HISS predicts that PbRuTeO₆ (P312, No. 149) (under biaxial strain of +2% in the (0001) plane) has a total magnetic moment per atom of 0.22 μB/atom.

PBEsol+SOC gives YbLu₃Co₈ (P-4m2, No. 115) (remark: 4f moments left out) a total magnetic moment per atom of 0.65 μB/atom.

OFR2 gives NiGa₂S₄ (C2/m, No. 12) (-3% uniaxial deformation along [010]) a total magnetic moment per atom of 0.00 μB/atom.

r2SCAN+SOC gives MnCu (P4/mmm, No. 123) a total magnetic moment per atom of 0.00 μB/atom.

PBEsol gives Mn₅Pb (Cmmm, No. 65) a total magnetic moment per atom of 0.54 μB/atom.

optB88-vdW gives MoCoAl₅ (P4/mmm, No. 123) a total magnetic moment per atom of 0.05 μB/atom.

r2SCAN predicts that HfRuFe₄ (F-43m, No. 216) has a total magnetic moment per atom of 1.87 μB/atom.

r2SCAN predicts that gamma′-TiCo₃ (under biaxial strain of -1.2% in the (111) plane) (remark: doubtful) has a total magnetic moment per atom of 0.69 μB/atom.

TM gives MnFeZn₄ (P4/mmm, No. 123) (+1.6% uniaxial deformation along [100]) a total magnetic moment per atom of 0.92 μB/atom.

HSE06 predicts that GdAgO₂ (R-3m, No. 166) has a total magnetic moment per atom of 1.75 μB/atom.

r2SCAN gives Cr₂Ir₅Au (I4/mmm, No. 139) a total magnetic moment per atom of 0.48 μB/atom.

PBEsol+SOC gives Co₅Ni (P4/mmm, No. 123) a total magnetic moment per atom of 1.44 μB/atom.